Simulation summary

* cadmium zinc sulfide CdZnS₂ [P-4m2, tetragonal], aluminum substituting for cadmium, 1 out of 8: DFT-LDA substitution energy -0.08 eV
* rutile MgF2 [P42/mnm], Ag substituting for Mg, under +1.5% of biaxial strain in the (001) plane, 1 in 8: DFT-LDA (remark: doubtful: it includes the strain energy of another functional's geometry) substitution energy 8.19 eV
* orthorhombic OsB₂ [Pmmn, orthorhombic], platinum substituting for osmium, 1 out of 8: DFT (PBEsol) substitution energy 1.63 eV
* NbSnS2Se2 [P3m1], Ta substituting for Nb, 1 in 4: rev-vdW-DF2 substitution energy 0.06 eV
* Co3NiSi4 [R3], Au substituting for Ni, 1 in 4: r2SCAN meta-GGA substitution energy 3.12 eV
* W₂GeSi₃ [P2/m, monoclinic], zinc substituting for germanium, 1 out of 4: r2SCAN meta-GGA substitution energy 0.22 eV
* Sn₂GeSe₆ [P-3m1, trigonal], niobium substituting for tin, 1 out of 8: rev-vdW-DF2 substitution energy -1.13 eV
* Hf2SeTe3 [P3m1], Bi substituting for Te (site 3 of 3), 1 in 12: r²SCAN+rVV10 substitution energy 1.91 eV
* FePtPd2Ni4 [P4mm], Ir substituting for Pt, 1 in 4: PET-OMat-S (machine-learned potential) substitution energy 0.64 eV
* SnGeN₂ [Ima2, orthorhombic], aluminum substituting for tin, 1 out of 8: DFT (PBEsol) (remark: doubtful) substitution energy -0.63 eV
* stannite Cu₂CdSnS₄, phosphorus substituting for sulfur, 1 out of 16: r²SCAN+SOC (remark: doubtful: it includes the strain energy of another functional's geometry) substitution energy 1.27 eV
* cubic BaSnO3 [Pm-3m], Sr substituting for Ba, 1 in 8: TPSS (remark: doubtful: it includes the strain energy of another functional's geometry) substitution energy 0.16 eV
* MgAgSb [F-43m], Ge substituting for Sb, 1 in 8: PET-MAD-S 1.6 (machine-learned potential) substitution energy 0.58 eV
* tin germanide SnGe [P3m1, trigonal], silicon substituting for germanium (next to 4 Ge), 1 out of 12: SevenNet-l3i5 (machine-learned potential) substitution energy 0.15 eV
* Pt₅NiGe₃Si [Amm2, orthorhombic], arsenic substituting for germanium (7-fold site), 1 out of 9: DFT (PBEsol) substitution energy 0.55 eV
* Al₅P₃As₂ [I-4m2, tetragonal], zinc substituting for aluminum (next to 4 As), 1 out of 25: r²SCAN+D3(BJ) substitution energy 1.65 eV